clean TiN(100), reaction Ru(EtCp)2 → C14H17Ru* + H* (by C-H scission, on the surface's metal atoms; Ru(EtCp)2 = bis(ethylcyclopentadienyl)ruthenium) at a full inhibitor layer of pentanenitrile (bound by BuCN → C5H8N* + ½ H2; 2.8 per nm²), less one molecule per cell,, surface cell area 1.78 nm², p = 10 Pa / transition-state theory on optB88-vdW//r2SCAN+rVV10 (remark: not checked against measurements; assumes that the H is carried off; its electronic state is in doubt; no saddle was found; other bonds change too; the products lie above the transition state; with estimated vibrations) / log10 of net reaction events per site per second at 150 °C, disregarding competing reactions: -3.5 / log10 of net reaction events per site per second at 250 °C, disregarding competing reactions: -0.4 / log10 of net reaction events per site per second at 350 °C, disregarding competing reactions: 0.0
α-cristobalite SiO2(101) with a surface Si-H density of 4.9 nm⁻², reaction Si-H* + Hf(MeCp)2Me(OMe) → Si-OMe* + HfH(MeCp)2Me (Hf(MeCp)2Me(OMe) = methoxo(methyl)bis(methylcyclopentadienyl)hafnium), surface cell area 1.63 nm², p = 10 Pa / transition-state theory on optB88-vdW//r2SCAN+rVV10 (remark: r2SCAN+rVV10 missed its lab check on sticking probabilities; a lower path may exist) / kB T² d ln k/dT for the reaction from the adsorbed state at 250 °C: 1.22 eV / base-10 logarithm of the unimolecular rate constant from the adsorbed state in s⁻¹ at 250 °C: -1.8 / common logarithm of the rate coefficient for the reverse process (per second) at 250 °C: 2.4 / log10 of the reaction probability per surface collision at 250 °C: -12.9